Computed values

We ran LAK on r²SCAN geometries on an H atom (neighbours Zn at 1.66 Å (which has 3 O), Zn at 1.69 Å (4 O); nearest O at 2.54 and 2.79 Å) at interstitial H (charge -1; as H on metal; nearest metals Zn at 1.7 Å, Zn at 1.7 Å, Zn at 2.6 Å, Zn at 2.7 Å and Zn at 3.0 Å) in amorphous In-Ga-Zn oxide (In:Ga:Zn = 2:1:3) (remark: such values missed their lab check, which had only other elements; a learned potential made the glass; usually not the lowest form at this charge; includes a lasting rearrangement of the glass) and found that its C_Q (e²qQ/h) of ²H is 0.058 MHz and its ηQ is 0.59.

We ran r²SCAN ΔSCF on r²SCAN+rVV10 geometries on a surface Ni atom (bonded to 5 Si, and to Ta of the adsorbate; level with the adsorbate-free surface's top heavy atom) beside reacted Ta(NMe2)5 (split into C8H24N4Ta (on Ni and Si) and C2H6N (on Ni and Si)) on clean (010)-oriented NiSi surface (Pnma convention, b shorter than a and c) (adsorbed at a surface density of 0.44 × 10¹⁴ per cm²) (remark: its lab check passed, but had no case like this; the thin slab distorts; the surface is metastable, as it has a lower form; its calibration, in a metal, may not carry over; other products may be lower) and found that its Ni 2p3/2 core-level binding energy (CLBE, Fermi-level reference, aligned to one measured peak) is 853.36 eV.

When the etch step *TiF2 + HF(g) → *TiF2-F + H (on 1 O) (HF splitting its H-F bond) on fluorinated anatase TiO₂ (101) surface, F coverage 5.2 nm⁻² terminal and 5.2 nm⁻² bridging (simulation cell of 1.16 nm²) is calculated with rev-vdW-DF2//r²SCAN+rVV10 (remark: not checked against measurements), the activation energy from the adsorbed state is 1.10 eV, the ETS (relative to separated reactants) is 0.90 eV and the reverse barrier height is 0.35 eV.

We ran HISS on an As• site back-bonded to two Ga and one As, near the interface of Al₂O₃ grown on As-terminated GaAs(001) (1.2 Å into the GaAs from interface 1, the upper As-terminated (001) face of GaAs against Al2O3, total charge 0, reaction: As• + HF → As-F + H) (remark: one path at one site in one model; the dangling bond's spin starts on another atom; the released atom ends up bonded, not free; an end point may not be fully relaxed; the path dips below its start; not checked against measurements) and found that its energy of the reaction-path starting point relative to the neutral dangling bond and HF at infinite separation is -0.32 eV.